[r2SCAN meta-GGA] Cd3Zn3Se2Te4 in Cm: ⟨dNN⟩ (Se site, 4-fold coordination) = 2.612 Å